phonons at Γ and the response to a field (r2SCAN+rVV10) run on rhombohedral CdInAsS (#160) finished: static permittivity, as AMSET was given it = 12.1, polar phonon's effective energy = 33 meV
r²SCAN run on monoclinic Pt5SbSe3 (#7) finished: shear modulus = 45 GPa, Young's modulus = 122 GPa